Computed values

L11 PtCu
functional: DFT (r2SCAN)
single-axis rms displacement u_rms (Pt, 0 K): 0.028 Å
single-axis rms displacement u_rms (Cu, 0 K): 0.044 Å